Computed values

| compound | space group | case | method | remark | result |
|---|---|---|---|---|---|
| interstitial B at the Σ11 (113)[1-10] symmetric tilt grain boundary in fluorite CoSi2 | - | one solute atom per 0.94 nm² | PBEsol | not checked against measurements; it's nearly two separate defects in one place; on the faces it's nearly two separate defects; the fracture surfaces are metastable; may depend strongly on the coverage | change in ideal work of separation per segregant atom, Rice-Wang thermodynamic model, segregant at its most favourable site on either fracture surface (negative if embrittling) -1.00 eV |
| T-phase (P42/nmc) Hf₀.₅Zr₀.₅O₂ (101) film with 6 layers of metal ions and vacuum on both sides | - | Miller indices referred to a 3.6 × 3.6 × 5.2 Å cell, Hf and Zr alternating plane by plane, unpassivated, 1 Mg on Hf sites and 1 O vacancy per 45 Å² surface cell, dopants in the central layers | r²SCAN+rVV10 | not checked against measurements; includes the doped film's leaving its phase | average bond-vector distortion on doping, cation layer 1 from the surface, two-face average 0.52 Å; average bond-vector distortion on doping, cation layer 2 from the surface, two-face average 0.54 Å; average bond-vector distortion on doping, cation layer 3 from the surface, two-face average 0.55 Å |
| p-OSG (SiCOH) with 2 CH3 per 3 Si (cell composition Si₂₇C₁₈O₄₅H₅₄) | - | reaction Si-CH3 + H2S → Si-SH + CH4 of one molecule with one Si-CH3 bond, at one 1.84 Å bond picked as typical, with the attacked Si bonded to O at 1.62, O at 1.62, O at 1.64 and C at 1.84 Å, and the leaving C to H at 1.09, H at 1.09, H at 1.10 and Si at 1.84 Å at angles of 111°, 111° and 111° to the bond, before the molecule comes | r²SCAN+rVV10 | the glass is a bond-switching model | q_Bader(attacked Si) 3.15 e; q_Bader(leaving C) -0.76 e |
| La- and Mo-codoped o-ZrO₂ (Pca2₁), La at 6.25% and Mo at 3.12% of the cation sublattice | - | 0 GPa, one Zr₂₉La₂MoO₆₄ quasirandom supercell, spatially uniform +P to −P switching, tetragonal pathway | PBEsol | the same calculation in r2SCAN+rVV10 missed its lab check; real films switch at far lower fields | intrinsic coercive field from the maximum slope of the switching path, forward 13.7 MV/cm; Ec,int from the path's maximum slope, backward direction 10.5 MV/cm |
| amorphous Al2O3 between Pt(111) electrodes | - | mean line of the regular O atoms 3 to 5.5 Å from the metal in the amorphous Al2O3 in a stack | PBEsol on r²SCAN geometries | one small model of the interface | standard deviation of per-atom O 1s shifts in the initial-state approximation 0.48 eV |
| monoclinic HfO₂ | P2₁/c, #14 | (Cuᵢ + Ca_Hf) complex, charge +2, spin 1/2, about C1 symmetry, nucleus: O with 3 Hf at 2.12 to 2.16 Å and 1 O at 2.30 Å, 2.3 Å from the atom with the most spin | r²SCAN on HSE06 geometries | - | ¹⁷O NQCC -6.73 MHz; spin-up minus spin-down electron count in the atom's Voronoi cell 0.415 electrons |
| (3NH₂ + NH₃)/GaN(0001) with one adsorbate on each top-layer Ga | - | F atom (in C5HF6O2, which has no bond to the surface; bonded to C; one of 6 alike) of reacted hexafluoroacetylacetone (enol) (split into C5HF6O2 (with no bond to the surface) and H (on N)), surface concentration Γ = 0.95 nm⁻² | r²SCAN+rVV10 | the slab has an unscreened polarization field; other products may be lower | F–C bond length 1.34 Å; perpendicular height above the outermost heavy atom of the adsorbate-free substrate 4.5 Å |
| aqueous etch step in which H2O cleaves the Ge-Ge bond of Ge(GeH₃)₂(OH)-GeH₃ (cluster model of Ge) with assistance from H₃PO₄ | - | plus 3 explicit H2O, etchant conc. 1 M, proceeding directly with no adduct on a path other than the lowest found | PBE0-D3(BJ)/SMD//B3LYP-D4 | this method missed its lab check; ωB97M-V's barriers for Ge and SiGe are far above those from measured etch rates | Gibbs energy of activation at 25 °C taken as the largest increase from the reactants or any preceding minimum 142.7 kJ mol⁻¹ |
| a shorted capacitor of polar (Pca21) Hf0.5Zr0.5O2 (111) between Ir(111) electrodes | - | 6 cation planes thick, ordered alloy, fcc Ir strained to fit the film, abrupt single-domain model, polarization counted from cubic fluorite, with 1/2 N added for each outermost cation at its top interface | r²SCAN+rVV10 | not checked against measurements; such voltages were far off in lab checks, mostly with the wrong sign | built-in potential difference at zero D field (electron SBH, top minus bottom) 0.36 V |
| AlIr | Pm3̄m, #221 | V_Ir–Br complex, Br coordinated by 8 Al and 5 Ir, vacancy formation energy included, Br referenced to Br₂ gas and removed Ir to elemental Ir | PBEsol on rescaled r²SCAN geometries | not checked against measurements; the real crystal is probably full of vacancies, unlike this ideal one | dissolution energy neglecting zero-point vibrations 5.37 eV; E_sol incl. r2SCAN ZPE 5.38 eV |
| a-Al₃O₃N | - | reaction Al-O + NH3 → Al-NH2 + H-O of one molecule with one Al-O bond, at one 1.86 Å bond picked as typical, with the attacked Al bonded to 5 O and 1 N, and the leaving O to 3 Al at angles of 129° and 140° to the bond, with the molecule beside it, before it reacts | r²SCAN+rVV10 | a learned potential made the glass; other bonds change too | Al–O distance for the scissile bond (attacked to departing atom) 1.90 Å; Al(attacked)–N(molecule) distance 1.97 Å; internuclear distance r from the transferred H to the N of the attacking molecule 1.02 Å; distance d(O–H) between the leaving and transferred atoms 2.68 Å |
| monoclinic HfO2(001) on amorphous SiO2 | - | Si atom (bonded to 4 O at 1.58 to 1.70 Å; 1.8 Å from the defect's centre; 1.1 Å into the amorphous SiO2 from the interface) at an O vacancy (charge +2; 0.6 Å into the amorphous SiO2 from the interface) in a stack | PBEsol ΔSCF on HSE06 geometries | atoms' shifts narrowly missed their lab check; one small model of the interface; atoms move off their sites; the frozen core made Si's shifts 12% too large in test molecules | Si 2p BE shift (reference: mean peak position inside the amorphous SiO₂, defect absent) 0.72 eV; initial-state contribution to the Si 2p core-level shift relative to the mean line position inside defect-free amorphous SiO₂ 1.11 eV; screening contribution to the Si 2p binding-energy shift with respect to the average inside the a-SiO₂ without the defect -0.39 eV |
| reaction Rh(CH2CHCHCH2)(Cp)* → Rh(CH2CHCHCH)(Cp)* + H* on Rh(111) precovered with 12.7 H per nm² | - | 1.57 nm² of surface per periodic cell | harmonic transition-state theory on RPBE//rev-vdW-DF2 | may be too fast, as any rise to the separated fragments isn't counted | common logarithm of the reaction probability per surface collision from the gas phase at 300 °C, layer blocking not included -20.0 |
| OZn | - | (N_O + Cu_Zn) complex, charge -1, spin 1/2, about C3v symmetry, nucleus: Zn with 4 O at 1.95 to 1.99 Å, 3.22 Å from the atom with the most spin, mean of 6 alike | HSE06 | the isotropic part lacks core polarization | ⁶⁷Zn isotropic hyperfine interaction A_iso -0.92 MHz; axial hyperfine parameter b(⁶⁷Zn) (where A∥ = a + 2b) 0.09 MHz |
| CuCl(110) slab | - | reaction Cu* + Cl* + TMEDA(g) → Cu vacancy + CuCl(TMEDA)(g) (TMEDA = tetramethylethylenediamine) at a top Cu atom (originally bonded to 3 Cl), simulation cell with a 1.60 nm² cross-section parallel to the surface | ωB97M-V//r²SCAN+rVV10 | not checked against measurements; the whole slab distorted, so it may not be the real surface | overall energy of reaction per atom etched 0.67 eV |
| CTa₂ | P3̄m1, #164 | Ge diffusion by exchange with a vacancy, occupying the Ta lattice site, associated with a missing Ta atom | r²SCAN | this method missed its lab check | Ea for diffusion at constant cv 2.85 eV |
| homogeneous gas-phase ligand metathesis ReCl₅ + SiH₃N(CH₃)₂ → Re(N(CH₃)₂)Cl₄ + SiH₃Cl | - | - | ωB97X-D3(BJ) | - | first reactant's reacting Re–Cl bond length 2.29 Å; Mayer bond order in reactant 1 of the Re–Cl bond involved in the reaction 1.04; Re Hirshfeld charge (first reactant) 0.46 e; bond distance d(Si–N) (reactant 2, reacting bond) 1.72 Å; Mayer bond order of the reacting Si-N bond in the second reactant 1.11; net atomic charge of Si in the second reactant from Hirshfeld analysis 0.34 e |
| zinc blende GeSi | - | Ag_Si center, an ordered alloy, charge -2, spin 1/2, about C1 symmetry, nucleus: Ge with 3 Si at 2.37 to 2.39 Å and 1 Ag at 2.49 Å, with the most spin | PBEsol on HSE06 geometries | - | spin-up minus spin-down electron count in the atom's Voronoi cell 0.177 electrons |
| Ru(EtCp)2 adsorbed on bare Mo(110) | - | coverage 0.89 per nm², intact | rev-vdW-DF2 | the same calculation in r2SCAN+rVV10 missed its lab check; partly dissociated, with a bond stretched by over 18% | E_ads (negative for stable adsorption) -3.58 eV |
| C₂SiTi₃ | P6₃/mmc, #194 | Sbᵢ center | optB86b-vdW on r²SCAN geometries | not checked against measurements; it pushes an atom of Si off its site | solution energy of Sb relative to bulk Sb 1.57 eV |
| layered hexagonal (held flat) AlN with Ga on 12.5% of the cation sites and La on 12.5% of the cation sites | - | stress-free, one quasi-random Al36Ga6La6N48 cell | HSE06 on r²SCAN+rVV10 geometries | this method missed its lab check | calculated band gap (counting any defect levels) 2.86 eV |
| amorphous mixed oxide of indium, gallium and zinc in the atomic proportions 2:1:3 | - | O atom (bonded to 1 Ga and 3 Zn; 3.12 Å from the defect) at an O vacancy holding one H (charge -1; as H on metal; the missing O was bonded to 2 In and 1 Ga; nearest metals In at 1.9 Å, Ga at 1.9 Å, In at 2.4 Å, Zn at 2.6 Å and Zn at 3.3 Å) | r²SCAN | not checked against measurements; a learned potential made the glass; it may ionize in a larger cell; metals trap two of the electrons, and in HSE06 such forms are almost never as stable as charge +1; without the cell's charged background, about 0.2 eV higher per unit of positive charge; with the core hole its sign may differ | initial-state O 1s core-level shift (CLS) from the mean O binding energy in the defect-free film 0.27 eV; defect-induced initial-state shift in the O 1s binding energy of the same atom -0.01 eV |
| wurtzite AlN | P63mc | B on Al's site next to interstitial H, net spin 0 μB at charge +1 and 1 μB at charge 0 | HISS | one charge is never the lowest (negative U); such values missed their lab check | E_rel (q = +1, from the q = 0 geometry) 1.40 eV; dimensionless Huang–Rhys coupling constant S for the defect relaxing in charge state +1 from its charge 0 geometry 16; effective harmonic phonon energy of the q = +1 potential energy curve in the +1/0 configuration coordinate diagram 84 meV; E_rel (q = 0, from the q = +1 geometry) 0.93 eV; dimensionless Huang–Rhys coupling constant S for the defect relaxing in charge state 0 from its charge +1 geometry 12; effective harmonic phonon energy of the q = 0 potential energy curve in the +1/0 configuration coordinate diagram 75 meV |
| the reaction Ir(acac)(CO)2* + O* → Ir(CO)2* + CH3C(O)2CHC(CH3)O* on Ir(100) | - | acac: acetylacetonate | optB88-vdW//rev-vdW-DF2 | this method puts whole depositions too far uphill | ΔrE for separately adsorbed species -0.19 eV |